1. monoclinic HfO2 (P21/c), interstitial Ir, net spin 0 μB at charge +3 and 1 μB at charge +2: HISS (remark: a lower electronic state was found; an unsure charge correction; such values missed their lab check) emission FWHM at 0 K for electron capture in charge state +3 0.71 eV